4H-SiC in P63mc, Ga on Si's site, 4H polytype, charge 0, spin 1/2, on the hexagonal site of Si, about C1 symmetry, nucleus: Si with 4 C at 1.85 to 1.89 Å, 1.85 Å from the atom with the most spin
functional: r2SCAN on HSE06 geometries
integrated spin magnetization in the atom's Voronoi volume: 0.000 electrons

β-Si3N4 in P63/m, vacancy–vacancy complex (V_{Si}–V_{N}), charge 0, spin 1/2, on the N site with 3 Si at a mean 1.73 Å, about Cs symmetry, nucleus: Si with 4 N at 1.62 to 1.78 Å, 3.39 Å from the atom with the most spin, mean of 2 alike
functional: PBEsol on HSE06 geometries
integrated spin magnetization in the atom's Voronoi volume: 0.003 electrons

Si, W interstitial, charge +1, spin 1/2, about C3v symmetry, nucleus: Si with 4 Si at 2.34 to 2.47 Å and 1 W at 2.44 Å, 2.44 Å from the atom with the most spin, mean of 3 alike
functional: r2SCAN on HSE06 geometries
remark: sensitive to the k-mesh
integrated spin magnetization in the atom's Voronoi volume: 0.024 electrons

Si2N2O in Cmc21, H–Al complex (H_{i}–Al_{Si}), charge +1, spin 1/2, about C1 symmetry, nucleus: Si with 1 O at 1.61 Å and 3 N at 1.70 to 1.77 Å, 1.77 Å from the atom with the most spin
functional: HSE06
integrated spin magnetization in the atom's Voronoi volume: -0.004 electrons
atomic s spin population ρ_s (PAW sphere): -0.003 electrons
p-orbital spin population in the atom's PAW sphere: -0.008 electrons
d contribution to the site's PAW-sphere spin magnetisation: 0.002 electrons

monoclinic HfO2 in P21/c, interstitial Ni, charge +1, spin 1/2, about Ci symmetry, nucleus: Hf with 7 O at 2.03 to 2.28 Å, 4.72 Å from the atom with the most spin, mean of 2 alike
functional: PBEsol on HSE06 geometries
integrated spin magnetization in the atom's Voronoi volume: -0.001 electrons

zinc-blende SiGe in F-43m, vacancy–vacancy complex (V_{Si}–V_{Ge}), an ordered alloy, charge -2, spin 1, about Cs symmetry, nucleus: Ge with 3 Si at 2.41 to 2.42 Å, with the most spin, mean of 2 alike
functional: DD-PBE0 on HSE06 geometries
integrated spin magnetization in the atom's Voronoi volume: 0.267 electrons

low quartz (SiO2), C–Al complex (C_{Si}–Al_{Si}), charge +1, spin 1, about C1 symmetry, nucleus: Si with 4 O at 1.59 to 1.68 Å, 4.41 Å from the atom with the most spin
functional: PBEsol on HSE06 geometries
integrated spin magnetization in the atom's Voronoi volume: -0.006 electrons

rutile SnO2, Al-for-Sn substitution, charge 0, spin 1/2, about C2v symmetry, nucleus: Sn with 6 O at 2.06 to 2.09 Å, 4.14 Å from the atom with the most spin, mean of 4 alike
functional: HSE06
integrated spin magnetization in the atom's Voronoi volume: 0.000 electrons

GaP, vacancy on the Ga sublattice, charge -2, spin 1/2, about C3v symmetry, nucleus: Ga with 4 P at 2.36 to 2.37 Å, 5.93 Å from the atom with the most spin, mean of 3 alike
functional: HSE06
integrated spin magnetization in the atom's Voronoi volume: 0.007 electrons
atomic s spin population ρ_s (PAW sphere): 0.001 electrons
p-orbital spin population in the atom's PAW sphere: 0.005 electrons
d contribution to the site's PAW-sphere spin magnetisation: 0.001 electrons

HfSiO4 in I41/amd, N-for-O substitution, charge 0, spin 1/2, about Cs symmetry, nucleus: Hf with 7 O at 2.10 to 2.29 Å and 1 N at 2.16 Å, 2.16 Å from the atom with the most spin
functional: HSE06
integrated spin magnetization in the atom's Voronoi volume: -0.002 electrons
atomic s spin population ρ_s (PAW sphere): -0.001 electrons
p-orbital spin population in the atom's PAW sphere: -0.001 electrons
d contribution to the site's PAW-sphere spin magnetisation: -0.004 electrons

bixbyite Y2O3, vacancy on the O sublattice, charge -1, spin 1/2, about C1 symmetry, nucleus: Y with 6 O at 2.25 to 2.34 Å, 3.85 Å from the atom with the most spin
functional: r2SCAN on HSE06 geometries
integrated spin magnetization in the atom's Voronoi volume: 0.076 electrons

InP, vacancy on the In sublattice, charge 0, spin 1/2, about Cs symmetry, nucleus: P with 4 In at 2.54 to 2.62 Å, 6.15 Å from the atom with the most spin, mean of 2 alike
functional: HSE06
remark: a lower, rearranged state exists; the state is in doubt
integrated spin magnetization in the atom's Voronoi volume: 0.035 electrons
atomic s spin population ρ_s (PAW sphere): 0.007 electrons
p-orbital spin population in the atom's PAW sphere: 0.014 electrons
d contribution to the site's PAW-sphere spin magnetisation: 0.001 electrons

monoclinic ZrO2 in P21/c, interstitial Zr, charge -1, spin 1/2, about C1 symmetry, nucleus: Zr with 7 O at 2.14 to 2.31 Å and 1 Zr at 2.67 Å, with the most spin
functional: r2SCAN on HSE06 geometries
integrated spin magnetization in the atom's Voronoi volume: 0.281 electrons

hexagonal La2O3 in P-3m1, Al on La's site, charge +1, spin 1/2, about Cs symmetry, nucleus: La with 7 O at 2.35 to 2.77 Å, 4.98 Å from the atom with the most spin, mean of 2 alike
functional: PBEsol on HSE06 geometries
integrated spin magnetization in the atom's Voronoi volume: 0.000 electrons

InGaZnO4 in P2/m, Cr on Ga's site, Ga and Zn ordered in rows, charge +2, spin 1/2, about Cs symmetry, nucleus: In with 6 O at 2.13 to 2.27 Å, 3.61 Å from the atom with the most spin, mean of 2 alike
functional: HSE06
integrated spin magnetization in the atom's Voronoi volume: 0.003 electrons
atomic s spin population ρ_s (PAW sphere): 0.001 electrons
p-orbital spin population in the atom's PAW sphere: 0.002 electrons
d contribution to the site's PAW-sphere spin magnetisation: 0.001 electrons

ZrHfO4 in Pc, Cu-for-Hf substitution, polar orthorhombic phase, Hf and Zr in alternate (001) planes, charge +2, spin 3/2, about C1 symmetry, nucleus: Cu with 4 O at 1.80 to 1.87 Å, part of the defect, 2.78 Å from the atom with the most spin
functional: r2SCAN on HSE06 geometries
remark: a lower, rearranged state exists
integrated spin magnetization in the atom's Voronoi volume: 0.009 electrons

zinc-blende GaAs in F-43m, Ga on As's site, charge -1, spin 1/2, about C3v symmetry, nucleus: As with 4 Ga at 2.45 Å, 7.96 Å from the atom with the most spin, mean of 3 alike
functional: r2SCAN on HSE06 geometries
integrated spin magnetization in the atom's Voronoi volume: 0.009 electrons

AlN, H–O complex (H_{i}–O_{N}), charge +1, spin 1/2, about Cs symmetry, nucleus: Al with 4 N at 1.88 to 1.90 Å, 3.96 Å from the atom with the most spin, mean of 2 alike
functional: HSE06
remark: this charge is never the stable one
integrated spin magnetization in the atom's Voronoi volume: 0.013 electrons
atomic s spin population ρ_s (PAW sphere): 0.003 electrons
p-orbital spin population in the atom's PAW sphere: 0.007 electrons
d contribution to the site's PAW-sphere spin magnetisation: 0.002 electrons

rutile (TiO2), H interstitial, charge 0, spin 1/2, about C1 symmetry, nucleus: Ti with 6 O at 1.90 to 2.01 Å, 3.56 Å from the atom with the most spin
functional: HSE06
integrated spin magnetization in the atom's Voronoi volume: 0.017 electrons
atomic s spin population ρ_s (PAW sphere): 0.001 electrons
p-orbital spin population in the atom's PAW sphere: 0.001 electrons
d contribution to the site's PAW-sphere spin magnetisation: 0.018 electrons